First-principles data

Calculations on a hydrogen interstitial (H_i) in ferroelectric orthorhombic HfO2 (charge 0, spin 1/2, about C1 symmetry, nucleus: Hf with 7 O at 2.05 to 2.22 Å, 4.6 Å from the atom with the most spin) with HSE06 (remark: hardly checked against measurements for such a metal; this charge is never the stable one; the electron may be partly the host's own; the orbital term is left out, and may be large; the isotropic part lacks core polarization) yield an A_iso(¹⁷⁷Hf) of 29.5 MHz and a ¹⁷⁷Hf anisotropic hyperfine parameter b (A∥ = a + 2b) of 0.98 MHz.